* BiIn2NaI6 [R3, #146]: r2SCAN meta-GGA (remark: doubtful) mean electron effective mass 0.79 electron masses
* Sr2GeO4 [I4/mmm], +2% biaxial strain in the (001) plane, other dimensions held: HSE06+BSE refractive index at 589 nm with excitons 2.058
* spinel CdIn2O4 [Fd-3m]: MACE-MPA-0 (machine-learned potential) formation energy -1.6 eV per atom
* barium aluminum tantalate [Fm-3m, #225]: DFT (PBEsol) volume 13 Å³ per atom
* Ga4P3Sb [Amm2, #38]: DFT (PBEsol) (remark: doubtful: the gap is so narrow that the bands may be crossed or inverted) theoretical band gap 0.1 eV
* Pt3Ir [Cmmm, #65]: vdW-DF3-opt2 volume 15 Å³ per atom
* BiCaNa [F-43m, #216]: DFT-LDA (remark: without LO-TO splitting) highest zone-center phonon frequency 169 cm⁻¹
* CoIrZrMg [F-43m, #216], (110) in-plane biaxial strain of +1.5%: HSE06 hybrid DFT theoretical band gap 0.0 eV
* InGa2AlAs4 [P3m1]: PET-MAD-S 1.6 (machine-learned potential) volume 24 Å³ per atom
* AlTi2InSb4 [R3m, #160]: r²SCAN+rVV10 density of states within about 0.2 eV of the Fermi level 0.344 states/eV per atom, spin polarisation near the Fermi level 42.58 %, largest spin moment on one atom 1.210 μB
* BaSbSi [P-6m2, #187], constrained to the BaGeSi lattice: DFT (PBEsol) (remark: doubtful) mean Fermi velocity 7.033 10⁵ m/s
* Al2BP2As [P3m1, #156], (10-10) in-plane biaxial strain of -1%: r2SCAN meta-GGA lowest optical phonon at the zone centre (negative if imaginary) 94.08 cm⁻¹, mean lattice thermal conductivity at 300 K 46.97 W/(m K), lattice thermal conductivity across the c axis at 300 K 50.55 W/(m K), lattice thermal conductivity along the c axis at 300 K 39.82 W/(m K), mean lattice thermal conductivity at 300 K with a single isotope of each element 47.32 W/(m K)
* Na2LiTaS4 [P-42m]: PET-OMat-S (machine-learned potential) formation energy -1.2 eV per atom
* VLi2KSe4 [I-42m, #121]: HSE06 hybrid DFT volume 26 Å³ per atom
* calcium tungsten oxide [P2/c, #13]: M06-SX theoretical smallest direct gap 5.722 eV
* nickel germanide [P2_13, #198]: WC (remark: without LO-TO splitting) highest zone-center phonon frequency 244 cm⁻¹